Simulation summary

HSE06 on r²SCAN geometries run on GaN (space group P6_3mc), Ni interstitial at a threading edge dislocation, Burgers vector 1/3⟨11-20⟩, line along [0001], glide plane (1-100), core structure: 5/7 ring, one defect per 10.4 Å of line (remark: the same calculation in r2SCAN missed its lab check in Si) finished: binding energy to the dislocation (positive if they attract, charge +1) = 3.77 eV, binding energy to the dislocation (positive if they attract, charge 0) = 4.57 eV
r²SCAN run on amorphous In-Ga mixed oxide with a molar In-to-Ga ratio of 1:5, Ga atom (bonded to 4 O; 3.56 Å from the defect) at an O vacancy holding one H (charge -1; as H on metal; the missing O was bonded to 1 In and 2 Ga; nearest metals Ga at 1.8 Å, In at 2.1 Å, Ga at 2.1 Å, Ga at 3.4 Å and Ga at 3.6 Å) (remark: not checked against measurements; a learned potential made the glass; metals trap two of the electrons, and in HSE06 such forms are almost never as stable as charge +1; without the cell's charged background, about 0.2 eV higher per unit of positive charge; with the core hole its sign may differ) finished: initial-state Ga 1s binding-energy shift (relative to its element's mean in the defect-free film) = 0.28 eV, initial-state Ga 1s binding-energy shift (relative to the same atom without the defect) = 0.32 eV
RPBE//rev-vdW-DF2 run on Mo((CH3)3CN)2(N(CH3)2)2 adsorbed on Si-terminated tetragonal MoSi2(112) precovered with 4.8 CH3 per nm², 1.65 nm² cell (remark: a rough estimate, and no saddle; the path's top lies elsewhere) finished: energy to press the molecule through the layer, relative to the gas = 7.11 eV
rev-vdW-DF2 run on bare monoclinic HfO2 (-111) slab, band of the antisymmetric deformation of CH3 bonded to Si (6 modes per cell) at the reacting site after the step SiMe3Cl → SiMe3* + Cl*, 1.3 nm² cell (remark: not checked against measurements; the product may have lower forms) finished: infrared intensity (per cell, field normal to the surface) = 4.4 km/mol
optB88-vdW on rev-vdW-DF2 geometries run on rutile SnO2, clean (110) surface, ordered monolayer of the thiol C10H5F17S (R-SH → RS* + H*, R = 1H,1H,2H,2H-perfluorodecyl, H* on a surface anion) (remark: this kind of calculation missed its lab check; sensitive to the slab's thickness) finished: packing density with the lowest energy per molecule (out of 1.86, 2.33 and 3.11) = 1.86 molecules/nm²
r²SCAN+rVV10 run on α-cristobalite SiO2(101) with 4.9 single silanols per nm², reaction O-Ta(NMe2)4* + NH2 → O-Ta(NMe2)3(NMeCH2)* + NH3 (hydrogen abstraction by a radical; following O-H* + Ta(NMe2)5 → O-Ta(NMe2)4* + HNMe2; the grafted Ta is bonded to one O of the surface), 1.63 nm² cell finished: calculated gap of the thin slab with its surface states (before the step) = 3.81 eV, calculated gap of the thin slab with its surface states (at the transition state) = 1.63 eV, calculated gap of the thin slab with its surface states (after the step, with any gaseous product gone) = 1.45 eV
r²SCAN run on amorphous Ga-Zn mixed oxide with a molar Ga-to-Zn ratio of 5:1, O atom (bonded to 3 Ga; 2.67 Å from the defect) (the lower in shift of 2 such) at an O vacancy holding two H (charge +2; as one H on metal and a hydroxyl; the missing O was bonded to 3 Ga; nearest metals Ga at 1.8 Å, Ga at 1.8 Å, Ga at 2.5 Å, Ga at 3.3 Å and Ga at 3.4 Å) (remark: not checked against measurements; a learned potential made the glass; without the cell's charged background, about 0.2 eV higher per unit of positive charge; with the core hole its sign may differ) finished: initial-state O 1s binding-energy shift (relative to its element's mean in the defect-free film) = 0.08 eV, initial-state O 1s binding-energy shift (relative to the same atom without the defect) = 0.21 eV
HSE06 on r²SCAN+rVV10 geometries run on wurtzite AlN with Mg and Zr substituting for 12.5% and 12.5% of all cations, respectively, and successively filling neighboring (0001) planes, stress-free, Al36Mg6Zr6N48 cell, uniform polarization reversal through the layered hexagonal structure finished: calculated band gap (at the transition state) = 3.74 eV
r²SCAN+rVV10 run on polar orthorhombic (Pca21) ZrO2 with Sr on 6.25% of the cation sites and compensating vacancies on 3.12% of the O sites, (001) film at 0% biaxial strain, one quasi-random Zr30Sr2O62 cell, uniform polarization reversal with oxygen crossing the cation planes, through Pbcm finished: mean travel of the anions relative to the cations = 0.691 Å, effective charge of an anion over its travel = -2.00 e
HSE06 ΔSCF on r²SCAN geometries run on α-quartz GeO2 (space group P3_121), Y–Y complex (YGe–YGe), charge 0, atom: O with 1 O at 1.47 Å, 1 Ge at 1.81 Å and 1 Y at 2.52 Å, part of the defect (remark: such values missed their lab check) finished: core-level O 1s binding-energy shift (relative to the perfect crystal) = 1.82 eV
optB88-vdW//rev-vdW-DF2 run on reaction Pt(CH3)3(Cp)* + O* → Pt(CH2)(CH3)2(Cp)* + OH* on Pt(111) (remark: this method puts whole depositions too far uphill; an adsorbate's ring lies on the surface, and has nearly left its metal) finished: reaction energy (each species adsorbed separately) = -1.50 eV
harmonic transition-state theory on RPBE//rev-vdW-DF2 run on the reaction Al(CH3)2Cl* → Al(CH3)2* + Cl* on Al/Ni-terminated NiAl(110) precovered with 2.4 dmap per nm², 1.64 nm² cell, dmap: 1-dimethylamino-2-propoxide (remark: the layer has a lower arrangement that the search missed; any barrier to entering the layer is left out; may be too fast, as any rise to the separated fragments isn't counted) finished: log10 of the reaction probability per collision from the gas (300 °C, if the layer doesn't block it) = -8.8
r²SCAN run on amorphous Ga-Zn mixed oxide with a molar Ga-to-Zn ratio of 1:5, O atom (neighbours Zn at 1.86 Å (which has 2 O), Zn at 1.92 Å (4 O), Zn at 1.92 Å (4 O); 3.04 Å from the defect) at an O vacancy holding one H (charge 0; as H on metal; the missing O was bonded to 1 Ga and 3 Zn; nearest metals Zn at 1.6 Å, Ga at 1.9 Å, Zn at 2.3 Å, Zn at 2.3 Å and Ga at 3.2 Å) (remark: a learned potential made the glass; it may ionize in a larger cell; this form is never the stable one in HSE06) finished: net s spin on the atom (in its PAW sphere) = 0.006 electrons, net p spin on the atom (in its PAW sphere) = 0.037 electrons
HSE06 run on N on O's site near the interface of SiO2 on Si(001), 0.5 Å into the amorphous SiO2 from interface 2, at a site bonded to 2 Si (remark: one site in one model) finished: net spin moment (charge state 0) = 1 μB, length of the N atom's shortest bond, to Si (charge state 0) = 1.616 Å, intrinsic atomic orbital (IAO) charge of the N atom (charge state 0) = -1.10 e, largest Hirshfeld spin of one atom, on N (charge state 0) = 0.17 μB
rev-vdW-DF2 run on bare Rh(111) surface, ordered monolayer of the thiol C6H6S (R-SH → RS* + ½ H2, R = phenyl), 4.02 molecules per nm², 2 per cell (remark: not checked against measurements) finished: work function of the uncoated surface = 5.45 eV
HSE06 run on monoclinic As2Se3 (space group P21/c), interstitial Al (remark: a lower state may be missing; this method missed its lab check) finished: transition level above valence band (+1/-1) = 1.27 eV, transition level below conduction band (+1/-1) = 0.77 eV